DFT results

Calculations on YSc2Hf3C6 [C2/m] with HSE06 yield a calculated band gap of 0.00 eV.

With mBEEF, we obtain for the (010) surface of Sr2Au2Sb [Immm] (9.9 Å film) a calculated band gap of 0.00 eV.

Calculations on the (100) surface of Ti4N5 [I4/m] (6.6 Å thick film) with HSE06 yield a calculated band gap of 0.00 eV.

Calculations on the (100) surface of CaPbO3 [Pnma] (5.9 Å thick film) with LDA yield a calculated band gap of 1.04 eV.

Calculations on the (100) surface of WPtNi [I4mm] (6.8 Å thick film) with vdW-DF-cx yield a calculated band gap of 0.00 eV.

With SG4, we obtain for the (100) surface of YbAu2Si2 [I4/mmm] (8.5 Å thick film) (remark: 4f levels left out) a calculated band gap of 0.00 eV.

Calculations on the (110) surface of SrMg4 [I4/m] (5.1 Å film) with HSE06 yield a calculated band gap of 0.00 eV.

With HSE06, we obtain for the (001) surface of cubic Zr2C (4.7 Å thick film) (remark: doubtful: the gap is so narrow that the bands may be crossed or inverted) a calculated band gap of 0.11 eV.

Calculations on CsKMoOF5 [Imm2] with r²SCAN yield a calculated band gap of 1.69 eV.

With r²SCAN, we obtain for the (100) surface of Sc4RuCo [I422] (9.4 Å film) a calculated band gap of 0.00 eV.

With r²SCAN, we obtain for the (100) surface of CrAl [P4/nmm] (11.9 Å thick film) a calculated band gap of 0.00 eV.

Calculations on Pb3SnTe2Se2 [C2/m] with SCAN yield a calculated band gap of 0.44 eV.

Calculations on Zr3Ta2AlC2 [P3m1] with MGGAC yield a calculated band gap of 0.00 eV.

Calculations on Sc3Au2Zn4 [C2/m] with HISS+SOC yield a calculated band gap of 0.00 eV.

With HSE06, we obtain for the (001) surface of ScCu2Si [Cmcm] (6.3 Å thick film) a calculated band gap of 0.00 eV.

Calculations on Zr2AlC [Cmcm] with HSE06 yield a calculated band gap of 0.00 eV.

Calculations on Au3Cu4 [Fmmm] with HSE06 yield a calculated band gap of 0.00 eV.

With SOGGA, we obtain for Sc5SnTe5 [C2/m] a calculated band gap of 0.00 eV.

In the lab, bulk Mo2GaC (MAX phase, P63/mmc) shows a band gap of 0 eV (a metal, no gap). Calculations on the (10-10) surface of Mo2GaC MAX phase [P63/mmc] (7.9 Å film) with PBEsol yield a calculated band gap of 0.00 eV.

With HSE06, we obtain for ordered Mg0.5Zn0.5Ge0.5Si0.5As2 [I-4] a calculated band gap of 1.73 eV.

Calculations on the (100) surface of TiTaCu [P4/nmm] (8.0 Å thick film) with HSE06 yield a calculated band gap of 0.00 eV.

Calculations on the (100) surface of IrNi4 [I4/m] (8.4 Å thick film) with HSE06 yield a calculated band gap of 0.00 eV.

Calculations on the (110) surface of Mg4ScRh5 [P4/mmm] (8.8 Å thick film) with HSE06 yield a calculated band gap of 0.00 eV.

In experiments on bulk GaAs0.5Sb0.5 (alloy, F-43m), the band gap is 0.81 eV. Calculations on the (100) surface of Ga2AsSb [P21] (7.6 Å film) with HSE06 yield a calculated band gap of 0.38 eV.